DFT results

[r2SCAN meta-GGA] MgMnW3N5 (magnesium manganese tungsten nitride) (#8): density = 11.41 g/cc, energy relative to the most stable decomposition products = 72 meV per atom, cohesive energy Ec = 5.99 eV per atom, total DOS at the Fermi energy = 0.12 per eV per atom
[r2SCAN meta-GGA] MgGeAs2 (I-42d): density = 4.16 g/cc, energy relative to the most stable decomposition products = 8 meV per atom, cohesive energy Ec = 3.19 eV per atom
[r2SCAN meta-GGA] wolframite InTaO4 (P2/c): density = 8.23 g/cc, energy relative to the most stable decomposition products = -59 meV per atom, cohesive energy Ec = 6.22 eV per atom
[r²SCAN+U] SrSmMnO4 (strontium samarium manganese oxide) (#107): density = 6.53 g/cc, energy relative to the most stable decomposition products = 35 meV per atom, total DOS at the Fermi energy = 0.15 per eV per atom
[r2SCAN meta-GGA] Zr2Ir (I4/mcm): density = 10.19 g/cc, energy relative to the most stable decomposition products = 33 meV per atom, cohesive energy Ec = 6.89 eV per atom, total DOS at the Fermi energy = 0.97 per eV per atom
[r2SCAN meta-GGA] MnRhSb (manganese rhodium antimonide) (#129): density = 8.42 g/cc, energy relative to the most stable decomposition products = 82 meV per atom, cohesive energy Ec = 4.15 eV per atom, total DOS at the Fermi energy = 0.55 per eV per atom
[r2SCAN meta-GGA] Na2Nb3O6 (sodium niobium oxide) (#193): density = 5.30 g/cc, energy relative to the most stable decomposition products = 23 meV per atom, cohesive energy Ec = 6.05 eV per atom, total DOS at the Fermi energy = 0.18 per eV per atom
[r2SCAN meta-GGA] Zr4W3Re5 intermetallic (#166): density = 14.36 g/cc, energy relative to the most stable decomposition products = 27 meV per atom, cohesive energy Ec = 7.33 eV per atom, total DOS at the Fermi energy = 0.80 per eV per atom
[r²SCAN+U] Ni(HCO3)2 (Pbca): density = 2.81 g/cc, energy relative to the most stable decomposition products = 45 meV per atom
[r2SCAN meta-GGA] In2Mo5O10 (indium molybdenum oxide) (#12): density = 7.38 g/cc, energy relative to the most stable decomposition products = 161 meV per atom, cohesive energy Ec = 5.31 eV per atom, total DOS at the Fermi energy = 0.35 per eV per atom
[r2SCAN meta-GGA] Nd3AcCu4O12 (neodymium actinium copper oxide) (#204): density = 8.08 g/cc, energy relative to the most stable decomposition products = 28 meV per atom
[r2SCAN meta-GGA] K3Bi7O9Se3 (#173): density = 5.47 g/cc, energy relative to the most stable decomposition products = 36 meV per atom, cohesive energy Ec = 3.56 eV per atom
[r2SCAN meta-GGA] Ni3GeSi5 (#64): density = 5.43 g/cc, energy relative to the most stable decomposition products = 56 meV per atom, cohesive energy Ec = 4.86 eV per atom, total DOS at the Fermi energy = 0.28 per eV per atom
[r²SCAN+U] Y2MoO6 (C2): density = 5.25 g/cc, energy relative to the most stable decomposition products = 49 meV per atom
[DFT (PBEsol)] Ta6CN2 (P312): density = 15.70 g/cc, energy relative to the most stable decomposition products = -13 meV per atom, total DOS at the Fermi energy = 0.29 per eV per atom
[r²SCAN+U] spinel FeV2O4: density = 4.83 g/cc, energy relative to the most stable decomposition products = -31 meV per atom [lab value: density = 4.86 g/cm³ (spinel, X-ray density)]